Simulation summary

- NbO(100)/TiAl₃(001): r2SCAN+rVV10 work per unit area to separate the interface into two free surfaces 3.65 J m⁻², smallest cross-interface atomic separation 2.09 Å, contact potential -0.966 eV
- Pmmn TaNi3(100) on P63/mmc BN(0001), fit 2: r2SCAN+rVV10 (remark: this method failed a lab check: work of separation) work per unit area to separate the interface into two free surfaces 0.673 J m⁻²
- R-3m RbLaS2(0001) on I-42d CuPN2(110), fit 4: r2SCAN+rVV10 work per unit area to separate the interface into two free surfaces 0.287 J m⁻², smallest cross-interface atomic separation 2.86 Å, interface dipole barrier -2.68 eV
- PbZrO₃(001)/CuGaSe₂(101): r2SCAN+rVV10 work per unit area to separate the interface into two free surfaces 0.966 J m⁻², smallest cross-interface atomic separation 1.88 Å, interface dipole barrier -1.72 eV